DFT results

When a Ga atom (neighbours O at 1.82, 1.86, 1.87 and 1.90 Å; nearest metal Zn at 2.98 Å; 4.54 Å from the defect) at an O vacancy (charge +1; the missing O was bonded to 1 Ga and 2 Zn; nearest metals Ga at 1.8 Å, Zn at 2.1 Å, Zn at 2.1 Å, Zn at 3.2 Å and Zn at 3.5 Å) in a-InGaZnO₄ cooled at a rate of 3 × 10¹² K/s is calculated with r2SCAN (remark: a learned potential made the glass; this form is never the stable one in HSE06), the atomic s spin population ρ_s in the PAW sphere is 0.004 electrons, the atomic p spin population (PAW sphere) is 0.003 electrons and the spin-up minus spin-down d occupation in the atom's PAW sphere is 0.001 electrons. We ran LAK on r²SCAN geometries on a Ga atom (neighbours O at 1.82, 1.84, 1.85 and 1.88 Å; nearest metal Zn at 2.91 Å; 4.97 Å from the defect) at an O vacancy holding two H (charge +1; as one H on metal and a hydroxyl; the missing O was bonded to 3 Ga; nearest metals Ga at 1.8 Å, Ga at 1.9 Å, Ga at 2.3 Å, Zn at 2.8 Å and Ga at 3.0 Å) in a-Ga-Zn-O (cation ratio Ga:Zn = 5:1) (remark: a learned potential made the glass; this form is never the stable one in HSE06) and found that its atomic s spin population ρ_s in the PAW sphere is 0.005 electrons, its atomic p spin population (PAW sphere) is 0.003 electrons and its spin-up minus spin-down d occupation in the atom's PAW sphere is 0.001 electrons. When an O atom (neighbours Ga at 1.85 Å (which has 4 O), Zn at 1.89 Å (2 O), Zn at 1.90 Å (4 O); 3.25 Å from the defect) at an O vacancy holding one H (charge 0; as H on metal; the missing O was bonded to 1 Ga and 3 Zn; nearest metals Zn at 1.6 Å, Zn at 1.7 Å, Zn at 1.8 Å, Zn at 3.5 Å and Zn at 3.5 Å) in amorphous InGaZnO_x (In/Ga/Zn molar ratio 1/3/6) is calculated with HSE06 on r²SCAN geometries (remark: a learned potential made the glass; this form is never the stable one in HSE06), the atomic s spin population ρ_s in the PAW sphere is 0.006 electrons and the atomic p spin population (PAW sphere) is 0.040 electrons.